Calculated properties

Formula & Symmetry & Case & Method & Remark & E$_b$ (Marcus), electron capture, q = -1 [eV] \\
\hline
quartz (SiO$_2$) & P3$_2$21 & As–C complex (AsSi–CO), total magnetic moment 0 μB for q = -1 and 1 μB for q = -2, metastable configuration at q = -1 & DD-r2SCAN & it has rearranged away from the named sites; one charge is never the lowest (negative U); the pair isn't bound at some charges; from an extrapolated curve; such barriers missed their lab check, and real ones can be far lower & 0.15 \\